First-principles data

DFT-r2SCAN run on DyFe5B2 in Immm finished: formation energy = -0.23 eV/atom
r2SCANh run on Mg16W7TeO40 in Fmm2 finished: formation energy = -2.58 eV/atom
r2SCAN+U run on Sr2CoWO6 in C2/m finished: formation energy = -2.63 eV/atom
DFT-r2SCAN run on Y15WPt16P16 in Fmm2 finished: formation energy = -1.41 eV/atom
r2SCAN+rVV10 run on Cu2ScTe3 in C2/m finished: formation energy = -0.63 eV/atom
DFT-r2SCAN run on BaGaGe in P63/mmc finished: formation energy = -0.65 eV/atom
r2SCANh run on CaAg8Zn15Al8O32 in I-4 finished: formation energy = -1.89 eV/atom
r2SCAN+U run on Ba3MnO5 in I4/mcm finished: formation energy = -2.64 eV/atom
r2SCANh run on MnGaSi in I4/mmm finished: formation energy = 0.11 eV/atom
HSEsol run on Cs16NaCu15Se16 in C2/m finished: formation energy = -0.83 eV/atom
DFT-r2SCAN run on Mg3Au2In in Pmc21 finished: formation energy = -0.46 eV/atom
r2SCAN+rVV10 run on Al2CS in R-3m finished: formation energy = -0.73 eV/atom